Calculated properties

1. VTi₂MgN₄ (R3̄m): GGA-PBEsol (remark: the magnetic order is undecided) magnetic moment 0.00 μB per atom
2. Sn2VO6 (C2/m): r2SCAN+U+rVV10 density 5.82 g/cm³, energy above competing phases 273 meV/atom
3. Re4Tc5Ge (Amm2): r²SCAN density 15.11 g/cm³, energy above competing phases 10 meV/atom, cohesive energy 6.57 eV/atom, states at Fermi level 0.62 per eV per atom
4. CrTaC (R3̄m): r²SCAN formation energy -0.28 eV per atom
5. AlBN₂ (R3̄m): r²SCAN volume 9.3 Å³ per atom
6. Mn₂Li₂Te₃ (P3̄m1): r2SCAN+rVV10 magnetisation with spins free to turn 0.00 T, net moment per magnetic atom with spins free to turn 0.00 μB
7. BiGa3O6 (C2/c): r2SCAN+rVV10 magnetic moment 0.00 μB per atom
8. SrMnGa2O6 (P21/c): the learned potential PET-OMATPES, at its own relaxed structure and not DFT's volume in a learned potential, at its own relaxed structure 11.02 Å³ per atom, formation energy in a learned potential, at its own relaxed structures -2.266 eV per atom, energy above rivals in a learned potential, at its own relaxed structures 74 meV per atom
9. Fe₂CuO₄ (C2/m): r2SCAN+U density 5.06 g/cm³, energy above competing phases 137 meV/atom; vs measured: Fe2CuO4 (tetragonal spinel, I41/amd): density = 5.389 g/cm³ (powder, 298 K, X-ray diffraction)
10. (101)-oriented PtNi surface (I4₁/amd): r²SCAN surface energy 2.04 J/m²
11. (0001)-oriented Ti₃Sb₂S₈ surface (R3̄m): r2SCAN+rVV10 surface energy 0.19 J/m²
12. AlGaLa (P6/mmm): r2SCAN, harmonic lowest optical phonon at Γ (negative if imaginary) by r2SCAN 35 cm⁻¹, highest phonon at Γ without the LO shift by r2SCAN 413 cm⁻¹, lowest phonon among the waves that double the cell (negative if imaginary) by r2SCAN 37 cm⁻¹, most imaginary phonon (negative, or 0 if there is none) by r2SCAN 0 cm⁻¹, top of the phonon spectrum by r2SCAN 413 cm⁻¹, mean phonon frequency by r2SCAN 156 cm⁻¹
13. AuSbTe₃ (P6₃/mmc): r2SCAN+rVV10 computed band gap 0.00 eV
14. GeMo2N4 (I-4m2): r²SCAN volume 10.0 Å³ per atom
15. Hg₃MgO₄ (C2): r2SCAN+rVV10 formation energy -1.02 eV per atom
16. Ga₂BiOF₇ (Imm2): HSE computed band gap 6.00 eV
17. (111)-oriented Y₂CaO₄ surface (Fd3̄m): r²SCAN surface energy 1.55 J/m²
18. (001)-oriented Fe₂BaAs₂ surface (I4/mmm): r²SCAN ionization energy 1.17 eV
19. ZrCu₃O₄ (C2/c): r²SCAN density 5.68 g/cm³, energy above competing phases 123 meV/atom, cohesive energy 5.26 eV/atom
20. ZrMnO₃ (Ibca): PBEsol+DMFT at 600 K magnetic ions' share of the states at the poorer edge of the gap by DMFT, taken as 0 if there is no gap or a wide band sets it 1 %, mean lasting moment of the Mn atoms by DMFT 4.84 μB
21. Be₃SiB₂ (P4₂/nmc): r²SCAN density 2.48 g/cm³, energy above competing phases 12 meV/atom, cohesive energy 4.79 eV/atom
22. Nb₅Si₂ (Cmce): r²SCAN magnetic moment 0.00 μB per atom
23. TlNaBr₄ (P2₁/c): r²SCAN electronic permittivity by r2SCAN 3.56
24. Pd₂Li₂H (Cmce): GGA-PBEsol volume 11.0 Å³ per atom